{"formula": "otherwise H-covered Si(001)-2×1", "case": "gain peak (mostly the antisymmetric stretch of H bonded to Ge and Si) in the infrared difference spectrum (after less before, reacting groups only, field normal to the surface, 20 cm-1 line width) of the step Cl* + H* → HCl(g) (with both atoms from the first of two neighbouring top atoms that aren't dimerised (SiH-Cl and GeH-H); each site atom also has an outer H), 2.4 nm² cell", "xc": "r2SCAN+rVV10", "remark": "the product may have lower forms", "harmonic frequency [cm^-1]": 1487}
{"formula": "α-cristobalite SiO2(101) with 4.9 single silanols per nm²", "case": "band of the O-H stretch of OH bonded to Hf and Si (one mode per cell) at the reacting site after the step Hf-O-H* + SiCl4 → Hf-O-SiCl3* + HCl (earlier: HfCl4 binds at O-H and loses Cl as HCl, then H2O replaces the grafted group's Cl with OH, releasing HCl (three times)), 1.6 nm² cell", "xc": "rev-vdW-DF2", "remark": "such values missed their lab check in r2SCAN+rVV10; the product may have lower forms", "harmonic frequency [cm^-1]": 3583}
{"formula": "β-Si3N4(0001) with 6.0 NH2 and 6.0 NH per nm²", "case": "band of the antisymmetric deformation of CH3 bonded to Si (4 modes per cell) at the reacting site after the step N-H* + SiMe3Cl → N-SiMe2Cl* + CH4, 1.5 nm² cell", "xc": "HSE06-D3(BJ)", "remark": "such values missed their lab check in r2SCAN+rVV10; the product may have lower forms", "intensity-weighted harmonic frequency ΣI_iω_i/ΣI_i [cm^-1]": 1449}